Computed values

[r2SCAN] trigonal W2C (tungsten semicarbide) (space group P-31m), magnesium at the tungsten position, 1 in 18: density of states within about 0.4 eV of the Fermi level = 0.457 states/eV per atom
[BEEF-vdW] trigonal Sc6Sn2Ge (space group P31m), neutral scandium-site vacancy (11-fold site), 27-atom cell: density of states within about 0.4 eV of the Fermi level = 1.319 states/eV per atom
[HISS] tetragonal Pd2AgSe4 (space group I41/amd), copper at the silver position, 1 in 4: density of states within about 0.4 eV of the Fermi level = 0.410 states/eV per atom
[PBEsol] Pt2CuAl (space group P4/mmm), As substituting for Al, 1 in 8: density of states within about 0.4 eV of the Fermi level = 0.252 states/eV per atom
[N12] tetragonal SrZn11 (space group I41/amd), mercury at the zinc position (site 1 of 3), 1 in 22: density of states within about 0.4 eV of the Fermi level = 0.204 states/eV per atom
[HSE06] tetragonal Be12Au (space group I4/mmm), neutral hydrogen interstitial, 52-atom cell: density of states within about 0.4 eV of the Fermi level = 0.189 states/eV per atom
[PBEsol+SOC] tetragonal UPd5Al2 (space group I4/mmm), tin at the aluminum position, 12.5% Sn: density of states within about 0.4 eV of the Fermi level = 0.917 states/eV per atom, net spin moment of the cell = 6.699 μB, largest spin moment on one atom = 1.635 μB, largest orbital moment on one atom, in size = 2.634 μB
[r2SCAN+rVV10] rhombohedral In3Se4 (space group R-3m), magnesium at the indium position (3-fold site), 1 in 12: density of states within about 0.4 eV of the Fermi level = 0.129 states/eV per atom
[HSE06] moncheite (platinum ditelluride), ruthenium at the platinum position, 1 in 9: density of states within about 0.4 eV of the Fermi level = 0.222 states/eV per atom
[HSE06+D3(BJ)] trigonal TaWSSe3 (space group P-3m1): density of states within about 0.4 eV of the Fermi level = 0.278 states/eV per atom
[optB88-vdW] trigonal InAl5P4Sb2 (space group P3m1), tin at the aluminum position (site 1 of 5), 1 in 15: density of states within about 0.4 eV of the Fermi level = 0.118 states/eV per atom
[AM05] Cs2TcF6 (space group P-3m1), K substituting for Cs, 25% K: density of states within about 0.4 eV of the Fermi level = 0.931 states/eV per atom